With DFT-r2SCAN, we obtain for Cu5Au6 (space group Immm, No. 71) an average energy of a set of vacancies of 0.49 eV.
With DFT-r2SCAN, we obtain for NaCu2Al3 (space group P6/mmm, No. 191) an average energy of a set of vacancies of 1.03 eV.
With DFT-r2SCAN, we obtain for CaCu2Al (space group R-3m, No. 166) an average energy of a set of vacancies of 1.09 eV.
With DFT-r2SCAN, we obtain for Dy2MgCo2 (space group Immm, No. 71) an average energy of a set of vacancies of 1.81 eV.
With DFT-r2SCAN, we obtain for SrZn4 (space group Cmcm, No. 63) an average energy of a set of vacancies of 0.98 eV.
With DFT-r2SCAN, we obtain for G-phase Ti6Ni16Si7 an average energy of a set of vacancies of 1.77 eV.
With DFT-r2SCAN, we obtain for TiReSi (space group P-62m) an average energy of a set of vacancies of 2.81 eV.
With DFT-r2SCAN, we obtain for SrAl4 (space group I4/mmm) an average energy of a set of vacancies of 1.17 eV.
With DFT-r2SCAN, we obtain for NbFeAl (space group Cmcm, No. 63) an average energy of a set of vacancies of 2.39 eV.
With DFT-r2SCAN, we obtain for A15 Nb3Sb an average energy of a set of vacancies of 2.64 eV.
With DFT-r2SCAN, we obtain for Ta5Ga3 (space group I4/mcm, No. 140) an average energy of a set of vacancies of 2.48 eV.
With DFT-r2SCAN, we obtain for GdMnAl4 (space group Pmma, No. 51) an average energy of a set of vacancies of 0.98 eV.
With DFT-r2SCAN, we obtain for Er3Zn7Ga4 (space group C2/m, No. 12) an average energy of a set of vacancies of 1.03 eV.
Calculations on Fe13Ge3 (space group Pm-3m, No. 221) with DFT-r2SCAN yield an average energy of a set of vacancies of 0.92 eV.
Calculations on ZrFe3 (space group P63/mmc) with DFT-r2SCAN yield an average energy of a set of vacancies of 2.26 eV.
With DFT-r2SCAN, we obtain for LaGaGe (space group P3m1, No. 156) an average energy of a set of vacancies of 1.18 eV.
Calculations on NdU2Ni9 (space group R-3m, No. 166) with DFT-r2SCAN yield an average energy of a set of vacancies of 0.78 eV.
With DFT-r2SCAN, we obtain for MgAg3In3 (space group Ia-3d) an average energy of a set of vacancies of 0.02 eV.
Calculations on ZrMnGe (space group P-62m, No. 189) with DFT-r2SCAN yield an average energy of a set of vacancies of 2.21 eV.
Calculations on HfCoGa5 (space group P4/mmm, No. 123) with DFT-r2SCAN yield an average energy of a set of vacancies of 0.15 eV.
With DFT-r2SCAN, we obtain for Fe5Ge (space group P-3m1, No. 164) an average energy of a set of vacancies of 0.99 eV.
Calculations on Y4Ni3Bi8 (space group P-4m2, No. 115) with r2SCAN+rVV10 yield an average energy of a set of vacancies of 0.47 eV.
Calculations on Hf2Ti3Ge4 (space group P2_1/c, No. 14) with DFT-r2SCAN yield an average energy of a set of vacancies of 2.20 eV.
With DFT-r2SCAN, we obtain for Sr2ZnAl3 (space group Cm) an average energy of a set of vacancies of 1.37 eV.
Calculations on FeCo4Al (space group P3m1, No. 156) with DFT-r2SCAN yield an average energy of a set of vacancies of 1.46 eV.
Calculations on Ni3Ge4 (space group C2/m, No. 12) with DFT-r2SCAN yield an average energy of a set of vacancies of 1.04 eV.
Calculations on YCo3Ga2 (space group P6/mmm, No. 191) with DFT-r2SCAN yield an average energy of a set of vacancies of 1.01 eV.
Calculations on Er6Cu16Al7 (space group Fm-3m, No. 225) with DFT-r2SCAN yield an average energy of a set of vacancies of 1.61 eV.
Calculations on Zr6Cr7 (space group C2/m, No. 12) with DFT-r2SCAN yield an average energy of a set of vacancies of 2.21 eV.
Calculations on Dy4Cu3Ga (space group R-3m, No. 166) with DFT-r2SCAN yield an average energy of a set of vacancies of 1.04 eV.
Calculations on ordered Hf0.5Ti0.5Al3 (space group P4/mmm, No. 123) with DFT-r2SCAN yield an average energy of a set of vacancies of 2.02 eV.
Calculations on Zr5Sn4 (space group P6_3/mcm, No. 193) with DFT-r2SCAN yield an average energy of a set of vacancies of 1.08 eV.